According to PBEsol, SnCuCo2 (F-43m) (P = 1.5 GPa) has a net magnetic moment μ of 0.61 μB/atom. According to PBE+U, V2Cd3O8 (Pmc2_1) has a net magnetic moment μ of 0.00 μB/atom.